Simulation summary

At the DFT (r2SCAN) level, a (111) slab of Ni3PtN in Pm-3m (remark: on (111), O next to Ni, H to Pt) shows a DFT-r2SCAN energy of side-by-side H2O dissociation products of -1.44 eV. According to DFT (r2SCAN), a (0001) slab of Hf5N6 in P-3m1 (remark: on (0001), O next to Hf, H to N) has a DFT-r2SCAN energy of side-by-side H2O dissociation products of -1.41 eV.